Calculated properties

compound  system  functional  remark  result
P + Tl system (two neutral atoms in free space)  lowest electronic state found, relative to the separate atoms  scalar-relativistic Hartree-Fock  not checked against measurements  interatomic potential at 0.6 Å 998.1 eV; interatomic potential at 0.7 Å 603.2 eV; interatomic potential at 0.8 Å 369.3 eV; interatomic potential at 0.9 Å 227.7 eV
Na + Pd system (two neutral atoms in free space)  lowest electronic state found, relative to the separate atoms  scalar-relativistic ωB97M-V  not checked against measurements  interatomic potential at 1.8 Å 2.043 eV; interatomic potential at 2 Å 0.381 eV; interatomic potential at 2.2 Å -0.400 eV
an isolated pair of neutral V and Ru atoms  lowest electronic state found, relative to the separate atoms  scalar-relativistic LDA  not checked against measurements  interatomic potential at 0.6 Å 944.9 eV; interatomic potential at 0.7 Å 520.0 eV; interatomic potential at 0.8 Å 287.2 eV; interatomic potential at 0.9 Å 162.2 eV; interatomic potential at 1 Å 92.17 eV; interatomic potential at 1.1 Å 51.16 eV
He + Rh system (two neutral atoms in free space)  lowest electronic state found, relative to the separate atoms  scalar-relativistic ωB97M-V  not checked against measurements  interatomic potential at 0.7 Å 65.58 eV; interatomic potential at 0.8 Å 39.23 eV; interatomic potential at 0.9 Å 23.65 eV; interatomic potential at 1 Å 14.17 eV; interatomic potential at 1.1 Å 8.371 eV; interatomic potential at 1.2 Å 4.852 eV
B + V system (two neutral atoms in free space)  lowest electronic state found, relative to the separate atoms  scalar-relativistic LDA  not checked against measurements  interatomic potential at 1.4 Å -1.111 eV; interatomic potential at 1.5 Å -2.126 eV; interatomic potential at 1.6 Å -2.632 eV
B + Sr system (two neutral atoms in free space)  lowest electronic state found, relative to the separate atoms  scalar-relativistic r²SCAN  not checked against measurements  interatomic potential at 0.4 Å 826.4 eV; interatomic potential at 0.45 Å 600.6 eV; interatomic potential at 0.5 Å 447.1 eV; interatomic potential at 0.6 Å 265.0 eV; interatomic potential at 0.7 Å 167.0 eV; interatomic potential at 0.8 Å 106.8 eV
an isolated pair of neutral C and Zn atoms  lowest electronic state found, relative to the separate atoms  scalar-relativistic MP2  not checked against measurements  interatomic potential at 0.125 Å 8705.5 eV; interatomic potential at 0.15 Å 6294.7 eV; interatomic potential at 0.2 Å 3566.1 eV; interatomic potential at 0.25 Å 2201.5 eV; interatomic potential at 0.3 Å 1461.0 eV; interatomic potential at 0.35 Å 1023.4 eV
an isolated pair of neutral N and Ti atoms  lowest electronic state found, relative to the separate atoms  scalar-relativistic Hartree-Fock  not checked against measurements  interatomic potential at 1.4 Å 1.433 eV
Y + Cd system (two neutral atoms in free space)  lowest electronic state found, relative to the separate atoms  scalar-relativistic CCSD(T)  not checked against measurements  interatomic potential at 1 Å 215.2 eV; interatomic potential at 1.1 Å 139.8 eV; interatomic potential at 1.2 Å 93.15 eV; interatomic potential at 1.3 Å 63.29 eV; interatomic potential at 1.4 Å 43.55 eV; interatomic potential at 1.5 Å 30.31 eV
Ca + Ru system (two neutral atoms in free space)  lowest electronic state found, relative to the separate atoms  scalar-relativistic MP2  not checked against measurements  interatomic potential at 1.3 Å 22.61 eV
an isolated pair of neutral Cd and Os atoms  lowest electronic state found, relative to the separate atoms  scalar-relativistic ωB97M-V  not checked against measurements  interatomic potential at 0.4 Å 8098.0 eV; interatomic potential at 0.45 Å 5601.1 eV; interatomic potential at 0.5 Å 3988.6 eV; interatomic potential at 0.6 Å 2177.2 eV; interatomic potential at 0.7 Å 1248.4 eV; interatomic potential at 0.8 Å 730.4 eV
an isolated pair of neutral K and In atoms  lowest electronic state found, relative to the separate atoms  scalar-relativistic CCSD(T)  not checked against measurements  interatomic potential at 0.7 Å 573.0 eV; interatomic potential at 0.8 Å 347.9 eV; interatomic potential at 0.9 Å 222.2 eV; interatomic potential at 1 Å 148.0 eV; interatomic potential at 1.1 Å 101.3 eV; interatomic potential at 1.2 Å 70.22 eV
F + Rh system (two neutral atoms in free space)  lowest electronic state found, relative to the separate atoms  scalar-relativistic PBE0  not checked against measurements  interatomic potential at 0.5 Å 803.3 eV; interatomic potential at 0.6 Å 430.9 eV; interatomic potential at 0.7 Å 239.1 eV; interatomic potential at 0.8 Å 139.0 eV; interatomic potential at 0.9 Å 83.15 eV; interatomic potential at 1 Å 49.61 eV
In + Ta system (two neutral atoms in free space)  lowest electronic state found, relative to the separate atoms  scalar-relativistic r²SCAN  not checked against measurements  interatomic potential at 0.9 Å 426.4 eV; interatomic potential at 1 Å 267.3 eV
Zn + Ba system (two neutral atoms in free space)  lowest electronic state found, relative to the separate atoms  scalar-relativistic PBE0  not checked against measurements  interatomic potential at 1.3 Å 51.65 eV; interatomic potential at 1.4 Å 35.62 eV; interatomic potential at 1.5 Å 24.84 eV; interatomic potential at 1.6 Å 17.53 eV; interatomic potential at 1.8 Å 9.086 eV; interatomic potential at 2 Å 4.943 eV
Na + Lu system (two neutral atoms in free space)  lowest electronic state found, relative to the separate atoms  scalar-relativistic MP2  not checked against measurements  interatomic potential at 1.2 Å 41.52 eV; interatomic potential at 1.3 Å 28.60 eV; interatomic potential at 1.4 Å 20.00 eV; interatomic potential at 1.5 Å 14.33 eV; interatomic potential at 1.6 Å 10.35 eV; interatomic potential at 1.8 Å 5.675 eV